Simulation summary

hydroxylated monoclinic HfO2(-111), with 2.3 terminal OH and 2.3 bridging OH per nm², Cl atom (bonded to Hf of the surface; accepting an H bond from O) of reacted GeCl4 (split into Cl3Ge (on Hf and O) and Cl (on Hf)), coverage 0.76 per nm² by r2SCAN+rVV10 (remark: other products may be lower) -> Cl–Hf bond length to the surface 2.55 Å, r(H···A) as hydrogen-bond acceptor from O–H 1.95 Å, height relative to the topmost heavy atom of the surface before adsorption 0.8 Å
transition state of the gas-phase ligand exchange Pt(CH3)2(cod) + Al(CH3)2Cl → Pt(CH3)(cod)Cl + Al(CH3)3, singlet path; cod: 1,5-cyclooctadiene by ωB97X-D3(BJ) -> magnitude of the imaginary wavenumber 84 cm^-1, Hirshfeld charge of the first reactant fragment 0.28 e